Calculated properties

With scalar-relativistic Hartree-Fock, we obtain for a free pair of neutral cesium and iridium atoms (lowest-energy state found, with respect to the isolated atoms) (remark: not checked against measurements) a V(r = 0.4 Å) of 8902.1 eV, a V(r = 0.45 Å) of 6204.4 eV, a V(r = 0.5 Å) of 4483.3 eV, a V(r = 0.6 Å) of 2504.8 eV, a V(r = 0.7 Å) of 1453.4 eV and a V(r = 0.8 Å) of 872.6 eV. Calculations on a free pair of neutral zinc and krypton atoms (lowest-energy state found, with respect to the isolated atoms) with scalar-relativistic ωB97M-V (remark: not checked against measurements) yield a V(r = 3.25 Å) of 0.074 eV and a V(r = 3.5 Å) of 0.020 eV. With scalar-relativistic CCSD(T), we obtain for a free pair of neutral rhodium and barium atoms (lowest-energy state found, with respect to the isolated atoms) (remark: not checked against measurements) a V(r = 1.3 Å) of 63.24 eV, a V(r = 1.4 Å) of 38.07 eV, a V(r = 1.5 Å) of 22.08 eV, a V(r = 1.6 Å) of 11.89 eV and a V(r = 1.8 Å) of 1.467 eV. Calculations on a free pair of neutral technetium and tellurium atoms (lowest-energy state found, with respect to the isolated atoms) with scalar-relativistic PBE0 (remark: not checked against measurements) yield a V(r = 0.8 Å) of 627.9 eV, a V(r = 0.9 Å) of 396.1 eV, a V(r = 1 Å) of 257.8 eV, a V(r = 1.1 Å) of 170.0 eV, a V(r = 1.2 Å) of 112.4 eV and a V(r = 1.3 Å) of 74.37 eV. With scalar-relativistic CCSD(T), we obtain for a free pair of neutral neon and lutetium atoms (lowest-energy state found, with respect to the isolated atoms) (remark: not checked against measurements; less sure, as one determinant describes the pair poorly) a V(r = 0.9 Å) of 116.5 eV. Calculations on a free pair of neutral sodium and silver atoms (lowest-energy state found, with respect to the isolated atoms) with scalar-relativistic CCSD(T) (remark: not checked against measurements) yield a V(r = 0.5 Å) of 1011.6 eV, a V(r = 0.6 Å) of 571.4 eV, a V(r = 0.7 Å) of 342.3 eV, a V(r = 0.8 Å) of 214.5 eV, a V(r = 0.9 Å) of 138.6 eV and a V(r = 1 Å) of 90.72 eV. With scalar-relativistic LDA, we obtain for an isolated neutral Se–Se atom pair (lowest-energy state found, with respect to the isolated atoms) (remark: not checked against measurements) a V(r = 1.2 Å) of 53.35 eV, a V(r = 1.3 Å) of 33.00 eV, a V(r = 1.4 Å) of 19.28 eV, a V(r = 1.5 Å) of 10.10 eV, a V(r = 1.6 Å) of 4.052 eV and a V(r = 1.8 Å) of -2.299 eV. With scalar-relativistic CCSD(T), we obtain for a free pair of neutral argon and tellurium atoms (lowest-energy state found, with respect to the isolated atoms) (remark: not checked against measurements) a V(r = 2.6 Å) of 0.990 eV, a V(r = 2.8 Å) of 0.512 eV, a V(r = 3 Å) of 0.252 eV, a V(r = 3.25 Å) of 0.090 eV and a V(r = 3.5 Å) of 0.020 eV. With scalar-relativistic ωB97M-V, we obtain for an isolated pair of neutral Na and Y atoms (lowest electronic state found, relative to the separate atoms) (remark: not checked against measurements) a V(r = 3 Å) of -0.090 eV. Calculations on an isolated pair of neutral Co and Nb atoms (lowest electronic state found, relative to the separate atoms) with scalar-relativistic r2SCAN (remark: not checked against measurements; r2SCAN's free Co atom has a configuration that isn't the lowest in CCSD(T)) yield a V(r = 1.5 Å) of 3.283 eV, a V(r = 1.6 Å) of 0.432 eV, a V(r = 1.8 Å) of -1.732 eV and a V(r = 2 Å) of -2.293 eV. Calculations on a free pair of neutral vanadium and gold atoms (lowest-energy state found, with respect to the isolated atoms) with scalar-relativistic PBE0 (remark: not checked against measurements) yield a V(r = 1.3 Å) of 39.07 eV, a V(r = 1.4 Å) of 24.86 eV, a V(r = 1.5 Å) of 15.61 eV, a V(r = 1.6 Å) of 9.381 eV, a V(r = 1.8 Å) of 2.473 eV and a V(r = 2 Å) of -0.593 eV. With scalar-relativistic MP2, we obtain for a free pair of neutral tin and bismuth atoms (lowest-energy state found, with respect to the isolated atoms) (remark: not checked against measurements) a V(r = 0.9 Å) of 580.3 eV, a V(r = 1 Å) of 367.7 eV and a V(r = 1.1 Å) of 234.3 eV. With scalar-relativistic Hartree-Fock, we obtain for a free pair of neutral manganese and osmium atoms (lowest-energy state found, with respect to the isolated atoms) (remark: not checked against measurements; lacks spin-orbit coupling, which matters here) a V(r = 1.6 Å) of 12.54 eV, a V(r = 1.8 Å) of 6.484 eV and a V(r = 2 Å) of 3.000 eV. Calculations on a free pair of neutral bromine and iridium atoms (lowest-energy state found, with respect to the isolated atoms) with scalar-relativistic ωB97M-V (remark: not checked against measurements; lacks spin-orbit coupling, which matters here) yield a V(r = 1.8 Å) of 1.324 eV, a V(r = 2 Å) of -1.873 eV and a V(r = 2.2 Å) of -2.977 eV. Calculations on a free pair of neutral tungsten and iridium atoms (lowest-energy state found, with respect to the isolated atoms) with scalar-relativistic ωB97M-V (remark: not checked against measurements; lacks spin-orbit coupling, which matters here) yield a V(r = 1.8 Å) of -0.784 eV and a V(r = 2 Å) of -3.430 eV. Calculations on a free pair of neutral helium and argon atoms (lowest-energy state found, with respect to the isolated atoms) with scalar-relativistic Hartree-Fock (remark: the same calculation in r2SCAN missed its lab check on noble gases' repulsion below 80 eV) yield a V(r = 2 Å) of 0.712 eV, a V(r = 2.2 Å) of 0.339 eV, a V(r = 2.4 Å) of 0.159 eV, a V(r = 2.6 Å) of 0.074 eV and a V(r = 2.8 Å) of 0.034 eV.